polar orthorhombic (Pca21) HfO₂ with Y on 6.25% of the cation sites and Nb on 6.25% of the cation sites ((001) film, 0% epitaxial strain, one Hf₂₈Y₂Nb₂O₆₄ SQS supercell) was studied in GGA-PBEsol (remark: not checked against measurements), where its mean static k value at fixed strain equals 23.6, its low-frequency dielectric constant along the growth direction at constant strain equals 23.5, its mean high-frequency relative permittivity equals 5.23, its low-frequency dielectric constant along [100], the long axis, at constant strain equals 21.0, its constant-strain static dielectric constant, b-axis component equals 26.2 and its static dielectric tensor component ε33 at fixed strain, with 3 along the polar axis c equals 23.5. Within PBE0-D3(BJ), gaseous CF2CO is found to have a C-O bond length of 1.16 Å, a C-C distance of 1.31 Å and a C-F bond length of 1.32 Å. Within HSE06 hybrid DFT, Rh incorporated on the Al sublattice (Rh_Al) in sapphire (aluminium oxide) (ground-state configuration in each charge state) (remark: the supercell may bias an open shell's anisotropy; not checked against measurements) is found to have a lowest principal value of the force dipole tensor at defect charge q = -1, Fermi level at the top of the valence band (positive when it dilates the crystal) of 8.6 eV, a P2 (principal elastic dipole components ordered P1 ≤ P2 ≤ P3, positive = expansive), q = -1, EF = E_VBM of 16.0 eV and a largest eigenvalue of the defect force-dipole tensor at charge -1, with the Fermi level at the valence band edge (positive when the defect expands the lattice) of 21.3 eV. Within r2SCAN ΔSCF on HSE06 geometries, a Ge atom (bonded to 2 O at 1.83 to 1.85 Å and 1 Ge at 2.64 Å; 0.0 Å from the defect's centre; 1.5 Å into the amorphous GeO2 from the interface) at a Ge dangling bond (backed by two O and one Ge) (charge -1; 1.5 Å into the amorphous GeO2 from the interface) in a stack of GeO₂ on (001) germanium (model 2) (remark: atoms' shifts narrowly missed their lab check; one small model of the interface; includes this model's interface dipole) is found to have a ΔBE(Ge 2p) vs. the interior mean of defect-free Ge of -0.56 eV. A Ga atom (bonded to 4 O; 3.39 Å from the defect) at an O vacancy holding two H (charge 0; as two H on metals; the missing O was bonded to 1 Ga and 2 Zn; nearest metals Ga at 1.8 Å, Zn at 2.0 Å, Zn at 2.8 Å, In at 2.9 Å and Ga at 3.7 Å) in amorphous InGaZnO4 of low density (4.75 g/cm³) was studied in LAK on r2SCAN geometries (remark: such values missed their lab check; a learned potential made the glass), where its ⁷¹Ga NMR quadrupolar coupling parameter C_Q equals 22.2 MHz. An O atom (bonded to 2 Ga and 2 Zn; 3.34 Å from the defect) at an O vacancy holding one H (charge -1; as H on metal; the missing O was bonded to 1 Ga and 2 Zn; nearest metals Ga at 1.5 Å, Zn at 1.7 Å, Zn at 1.8 Å, Zn at 2.7 Å and Ga at 3.3 Å) in a-InGaZnO (In:Ga:Zn = 1:3:6) was studied in r2SCAN meta-GGA (remark: not checked against measurements; a learned potential made the glass; metals trap two of the electrons, and in HSE06 such forms are almost never as stable as charge +1; without the cell's charged background, about 0.2 eV higher per unit of positive charge; with the core hole its sign may differ), where its O 1s binding energy shift without final-state effects, relative to the O average in the defect-free film equals 0.22 eV and its O 1s binding energy shift in the initial-state approximation, relative to the same atom without the defect equals 0.05 eV. the first transition state in the aqueous cleavage of the Si-O bond of Si(NH2)(OH)2-OSiH3 (a cluster model of silicon oxynitride) by water (3 further explicit waters, in pure water, associative path; at this point: Si-O forms and 2 H transfers) was studied in ωB97M-V/SMD//B3LYP-D4, where its WBI(Si–O_leaving) equals 0.67, its IAO charge on the central Si atom equals 1.85 e, its leaving O atom charge (IAO) equals -1.03 e and its Wiberg index for the partially formed Si-O bond equals 0.39. The reaction BuPO3H2 → C4H10O3P* + H* (by C-H scission; BuPO3H2 = butylphosphonic acid) on bare (110) face of molybdenum (cell footprint 1.12 nm²) was studied in r2SCAN+rVV10, where its C–H separation at the saddle point for the bond that breaks equals 1.48 Å and its lower bound on the imaginary frequency of the transition state equals 1108 cm^-1. fluorine atom occupying an interstitial hole at the Σ3 (112)[11̄0] symmetric tilt CSL boundary in CsCl-structure NiAl (most stable solute configuration, Γ = 1/0.80 atoms/nm²) was studied in r2SCAN meta-GGA, where its distance between the fluorine solute and its closest aluminum neighbor equals 1.75 Å, its distance between the fluorine solute and its closest nickel neighbor equals 2.31 Å, its QTAIM charge of the F solute equals -1.04 e and its Voronoi polyhedral volume of the F solute atom equals 10.0 Å^3. Within CCSD(T)//PBE0-D3(BJ), the gas-phase reaction SiBrI3 → SiI3 + Br (remark: not checked against measurements) is found to have a reaction enthalpy ΔrH at T = 298 K of 345.9 kJ mol⁻¹. Within r2SCAN meta-GGA, wurtzite GaN with 33.3% In on the cation sublattice ((0001) film, -3% epitaxial strain, one Ga₃₂In₁₆N₄₈ SQS supercell) (remark: not checked against measurements) is found to have a piezoelectrically stiffened longitudinal sound velocity along the c axis of 7.57 km s⁻¹. Within RPBE//rev-vdW-DF2, NH-covered Mo/Si-terminated tetragonal MoSi₂(110) (1.25 nm² of surface per periodic cell) (remark: not checked against measurements; the surface itself rearranges; may be far too high, as forms that rebuild the surface were set aside) is found to have an average formation energy per adsorbate at a coverage of 14.4 nm⁻², relative to gas-phase NH₃ and H₂ of 0.67 eV. The (111) surface plane of platinum dialuminide (PtAl₂) in Fm3̄m, no. 225 (outer planes as cut: Al/Pt/Al/Al at depths of 0.0/0.9/1.7/3.4 Å) was studied in optB88-vdW//rev-vdW-DF2 (remark: not checked against measurements), where its work function equals 4.33 eV. D019 Ir₃W in P6₃/mmc, no. 194 (structure optimized with r2SCAN) was studied in PBEsol + Boltzmann transport with a constant mean free path (remark: the same calculation in r2SCAN missed its lab check), where its nH(295 K) from the magnitude of the mean Hall coefficient equals 11.0 ×10²² cm⁻³ and its μH/λ at 295 K (mean free path λ in nm) equals 0.552 cm² V⁻¹ s⁻¹. Within CCSD(T)//ωB97X-D3(BJ), gaseous GaF2I (name: difluoroiodogallium) is found to have an IE_v of 10.75 eV. Within r2SCAN+rVV10, the reaction Y-O + HF → Y-F + H-O of one molecule with one Y-O bond in amorphous Y2O3 (at one 2.19 Å bond picked as typical, with the attacked Y bonded to 6 O, and the leaving O to 4 Y at angles of 107°, 110° and 133° to the bond, in the product) (remark: a learned potential made the glass; other bonds change too; the molecule falls apart with no barrier; the attacked bond doesn't fully break) is found to have a distance of the departing oxygen atom from the attacked yttrium atom of 2.32 Å, a distance of the molecule's fluorine atom from the attacked yttrium atom of 2.30 Å, a separation between the incoming molecule's F and the transferred H of 3.23 Å and a d(O_leaving–H_transferred) of 1.02 Å.